Task: estimate the r²SCAN result for Ag2SI4 [I4/m].
Answer: calculated band gap 1.60 eV

Q: What does r²SCAN give for HgCdC4N4S4 [I-4] (+3% uniaxial strain along [100])?
A: The strain energy Es is 1.103 meV per atom and the σ_uniaxial (tensile > 0) is 0.564 GPa.

Q: What does r²SCAN give for Mn3Pb intermetallic [Fm-3m] (on the lattice of Mn3Ge)?
A: The average nearest-neighbor distance is 2.558 Å and the mean distance between the lead site and the 8 closest atoms is 2.558 Å.

Task: estimate the TM result for BAl3N3Sb [P3m1] (remark: doubtful: it includes the strain energy of another functional's geometry).
Answer: E_f -0.59 eV/atom

Task: estimate the HSE result for ordered Nb0.5Ta0.5Mo2 [Cmmm].
Answer: incompressibility 259 GPa

Q: What does rVV10 give for SnPtS2Te2 [P3m1] (remark: doubtful: it relaxed to a cell whose proportions differ from the given one's by over 8%)?
A: The E_f is -0.39 eV/atom.

Q: What does MACE-MPA-0 (machine-learned potential) give for Ca3Ag2Si (calcium silver silicide) [P4/mmm]?
A: The VRH shear modulus G is 18.78 GPa, the Young's modulus (Voigt–Reuss–Hill average) is 48.19 GPa, the elastic stiffness coefficient c11 is 51.13 GPa, the elastic stiffness coefficient c12 is 29.21 GPa, the elastic stiffness coefficient c13 is 29.65 GPa and the elastic stiffness coefficient c33 is 54.35 GPa.

Q: What does GGA-PBEsol give for CaCdHgF6 (calcium cadmium mercury fluoride) [Imm2]?
A: The average volume per atom is 13.5 Å³ per atom.

Q: What does GGA-PBEsol give for Be2CuInS4 (beryllium copper indium sulfide) [I-42m]?
A: The static relative permittivity is 9.7.

Q: What does DFT-LDA give for Ca3AlO (calcium aluminum oxide) [Pm-3m] (+0.5% uniaxial strain along [110])?
A: The calculated band gap is 0.00 eV.

Task: estimate the PET-OMAD-S (machine-learned potential) result for HfNb3CN3 [Pm-3m] (remark: without LO-TO splitting).
Answer: highest optical phonon frequency at Γ 544 1/cm

Q: What does r2SCAN+D4 give for Hg2Cd3S4Se [R3m]?
A: The E_f is -0.60 eV/atom.

Q: What does rVV10 give for RuO4 (ruthenium oxide) [C2/c] (at 6 GPa)?
A: The lowest Γ-point phonon frequency excluding acoustic modes (imaginary reported as negative) is 77.33 1/cm.

Task: estimate the PET-OMAD-S (machine-learned potential) result for VMoGe4 [C2/m].
Answer: lowest Γ-point phonon frequency excluding acoustic modes (imaginary reported as negative) 132.2 1/cm

Task: estimate the SevenNet-l3i5 (machine-learned potential) result for NbRuIrCu [Pmmm] (remark: doubtful: it relaxed to a cell whose proportions differ from the given one's by over 8%).
Answer: lowest Γ-point phonon frequency excluding acoustic modes (imaginary reported as negative) 87.28 1/cm

Q: What does PET-OMat-S (machine-learned potential) give for Li2Be2PAs [P4mm]?
A: The VRH shear modulus G is 44.94 GPa, the Young's modulus (Voigt–Reuss–Hill average) is 106.8 GPa, the elastic stiffness coefficient c11 is 156.3 GPa, the elastic stiffness coefficient c12 is 2.02 GPa, the elastic stiffness coefficient c13 is 20.96 GPa and the elastic stiffness coefficient c33 is 115.9 GPa.

Q: What does r2SCAN+D3(BJ) give for YInO3 (yttrium indium oxide) [Pnma] (-1.6% biaxial strain in the (010) plane)?
A: The lowest Γ-point phonon frequency excluding acoustic modes (imaginary reported as negative) is 67.43 1/cm, the relative permittivity εr (electronic contribution, averaged over directions) is 4.184 and the n∞ (orientational average) is 2.045.

Task: estimate the HISS result for Fr6H2BrCl3 [Cm] (-1.5% biaxial strain in the (100) plane).
Answer: average volume per atom 42.0 Å³ per atom

Q: What does HSE give for ordered Hf0.5Zr0.5Cu2 [F-43m] (remark: doubtful: it includes the strain energy of another functional's geometry)?
A: The E_f is 0.03 eV/atom.

Task: estimate the r²SCAN result for Hg4SSe2Te [R3m].
Answer: average volume per atom 30.1 Å³ per atom

Q: What does HSE give for Ga2O3 [Ia-3] (remark: doubtful: it includes the strain energy of another functional's geometry)?
A: The E_f is -1.92 eV/atom.
Measurements on Ga2O3 (C2/m) find a formation enthalpy of -261 kcal/mol (298 K).

Task: estimate the HSE result for Cd2Si2P3Bi [C2].
Answer: calculated band gap 1.18 eV

Q: What does HSE give for BiAlF6 (bismuth aluminum fluoride) [R-3] (at 4 GPa)?
A: The average volume per atom is 12.8 Å³ per atom.

Q: What does HSE give for LiScTe2 [P-3m1]?
A: The elastic stiffness coefficient c13 is 15.77 GPa, the elastic stiffness coefficient c33 is 62.47 GPa, the elastic stiffness coefficient c44 is 22.62 GPa, the Poisson's ratio (Voigt–Reuss–Hill average) is 0.221, the isotropic aggregate VP is 3.795 km/s and the isotropic aggregate VS is 2.272 km/s.

Q: What does GGA-PBEsol give for Sr2In2O5 (strontium indium oxide) [P4/mmm]?
A: The E_f is -2.10 eV/atom.

Task: estimate the GGA-PBEsol result for CdBe7S5Se3 [P3m1] (+0.5% biaxial strain in the (0001) plane).
Answer: static relative permittivity 8.1

Task: estimate the r²SCAN result for CrVO4-type AlPO4.
Answer: calculated band gap 6.14 eV
In experiments on AlPO4 (phase not stated), the optical gap is 8.1 eV.

Q: What does DFT-LDA give for FeC2N2SeS [Cm] (remark: not the ground state)?
A: The density of states N(E) averaged over approximately EF ± 0.4 eV is 0.530 states/eV per atom, the degree of spin polarisation around EF is -68.54 % and the maximum spin magnetic moment on a single atom is 3.101 μB.

Task: estimate the HSE12s+SOC result for TlNbO4 [P2/c].
Answer: me* 0.84 m_e

Q: What does r²SCAN give for Hf2TiRu3Fe3Ge3 [Imm2]?
A: The lattice constant a is 4.264 Å, the b is 12.80 Å, the cell parameter along the c axis is 6.038 Å, the ρ_calc is 11.02 g cm⁻³ and the average nearest-neighbor distance is 2.579 Å.

Q: What does GGA-PBEsol give for Ga3AlPAs3 [R3m] (+1.2% biaxial strain in the (11-20) plane)?
A: The average volume per atom is 22.4 Å³ per atom.

Task: estimate the HSE result for BaSrIn2N2 [Imma].
Answer: calculated band gap 0.00 eV